clean Cu(111) surface, reaction [C5H7O2]* + Ru(dmbd)(CO)3 → [C5H7O2]Ru(dmbd)(CO)2* + CO (Ru(dmbd)(CO)3 = tricarbonyl(2,3-dimethylbutadiene)ruthenium) at a full inhibitor layer of acetylacetone (enol) (bound by Hacac → C5H7O2* + ½ H2; 2.7 per nm²), 1.48 nm² supercell by r2SCAN+rVV10 -> length of the reacting Ru–O bond in the transition-state structure 2.66 Å, length of the reacting Ru–C bond in the transition-state structure 2.75 Å
Sb–Ba pair (neutral atoms, isolated), lowest electronic state found, classical scattering, repulsive part of the potential, vs. center-of-mass energy by scalar-relativistic CCSD(T) (remark: not checked against measurements) -> momentum-transfer cross section at 100 eV 6.38 Å², momentum-transfer cross section at 300 eV 3.93 Å², momentum-transfer cross section at 1000 eV 2.17 Å², momentum-transfer cross section at 3000 eV 1.15 Å²
amorphous InGaZnO4 of low density (5.24 g/cm³), In atom (bonded to 5 O; 3.38 Å from the defect) at interstitial H (charge +1; as a hydroxyl; nearest metals Zn at 2.5 Å, Zn at 2.5 Å, In at 2.8 Å, In at 2.8 Å and Ga at 2.9 Å) by LAK on r2SCAN geometries (remark: such values missed their lab check, which had only other elements; a learned potential made the glass; includes a lasting rearrangement of the glass; the sign means little, as η is near 1) -> ¹¹⁵In NMR quadrupolar coupling parameter C_Q -199 MHz
amorphous SiO2 with 4.1×10¹⁴ OH/cm², reaction O-[C5H13O2Si]* + MoO2Cl2 → O-MoOCl2(O[C5H13O2Si])* at a full inhibitor layer of trimethoxy(propyl)silane (bound by Si(nPr)(OMe)3 + H* → SiC5H13O2* + CH4O; 2.8 per nm²), less one molecule per cell,, 1.45 nm² surface unit cell, gas-phase pressure of 10 Pa by transition-state theory on optB88-vdW//r2SCAN+rVV10 (remark: not checked against measurements; from a constrained structure, not a true saddle; one patch of a glass that a learned potential made; the product can fall back, so it assumes a further step that takes 1 s; the slab has a lower form; the true top may be higher; with estimated vibrations) -> log10 of the net turnover frequency in s⁻¹ at 250 °C, neglecting competing reactions -10.5, log10 of the net turnover frequency in s⁻¹ at 400 °C, neglecting competing reactions -11.2, log10 of the net turnover frequency in s⁻¹ at 550 °C, neglecting competing reactions -11.6
TiN(001)/HfO2(010)/TiN(001) heterostructure with HfO2 in the monoclinic phase, Ti atom (bonded to 6 N at 2.09 to 2.14 Å; 4.2 Å into the electrode from the electrode's outer plane) in a stack by r2SCAN meta-GGA (remark: one small model of the interface; the stack has a lower, rebuilt form) -> Bader atomic charge QB(Ti) in the electronic ground state 1.83 e
SiFI2* → SiFI* + I* on the Si/Ti-terminated C54-TiSi2(131) surface (lattice parameters a < b < c) by rev-vdW-DF2 (remark: not checked against measurements) -> reaction energy with each species adsorbed separately -0.72 eV
nickel (Ni) (space group Fm-3m) by r2SCAN+rVV10 -> E_coh 4.85 eV/atom; vs observed: cohesive energy = 423 kJ/mol (heat of atomization)
an isolated pair of neutral Na and Sb atoms, lowest electronic state found, classical scattering by the repulsive part of the potential, Na striking Sb at rest, by laboratory energy by scalar-relativistic r2SCAN (remark: not checked against measurements) -> nuclear contribution to the stopping cross section at 119 eV 115 eV Å², nuclear contribution to the stopping cross section at 357 eV 209 eV Å², nuclear contribution to the stopping cross section at 1189 eV 342 eV Å², nuclear contribution to the stopping cross section at 3566 eV 484 eV Å²
otherwise hydrogen-covered silicon (001)-(2×1) surface with SB steps in the rebonded configuration, reaction GeCl2(g) → GeCl2* (addition to dangling bonds; the Ge atom bridges the two sites) at two neighbouring rebonded atoms at a step's foot (bare Si and bare Si), 4.73 nm² surface cell by RPBE//r2SCAN+rVV10 (remark: not checked against measurements; one of the step's bonds has already formed) -> binding energy before reaction (negative if bound) -1.74 eV
gaseous methoxytrimethylsilane (SiMe3(OMe)), O atom (bonded to C and Si), free gas-phase molecule by RPBE ΔSCF on r2SCAN+rVV10 geometries -> vacuum-referenced O 1s core-level binding energy calibrated against one experimental peak 537.50 eV, O 1s core-level shift with respect to O bound to 2 H atoms in gaseous H2O -2.40 eV
amorphous In-Ga-Zn oxide (In:Ga:Zn = 4:2:3), Ga atom (bonded to 4 O; 3.98 Å from the defect) at an O vacancy holding one H (charge -1; as H on metal; the missing O was bonded to 1 In, 1 Ga and 2 Zn; nearest metals Zn at 1.6 Å, In at 2.0 Å, In at 2.2 Å, Zn at 2.3 Å and Ga at 3.0 Å) by LAK on r2SCAN geometries (remark: such values missed their lab check; a learned potential made the glass; it may ionize in a larger cell; metals trap two of the electrons, and in HSE06 such forms are almost never as stable as charge +1) -> quadrupole interaction constant C_Q of the ⁷¹Ga nucleus -14.1 MHz
amorphous Si3N4 with 4.3 NH2 and 4.3 NH per nm², reaction Ru(PhEt)(Et-chd) → Ru(PhEt)* + Et-chd (Ru(PhEt)(Et-chd) = (1-ethyl-1,4-cyclohexadiene)(ethylbenzene)ruthenium), 1.16 nm² cell by HSE06-D3(BJ)//r2SCAN+rVV10 (remark: not checked against measurements; its edge-sharing tetrahedra may be unusually reactive; one patch of a glass that a learned potential made; the slab has a lower form) -> ΔE, separated reactants → adsorbed products 0.73 eV, overall energy change of reaction from isolated reactants to isolated products 1.34 eV, E_des of the gaseous product 0.61 eV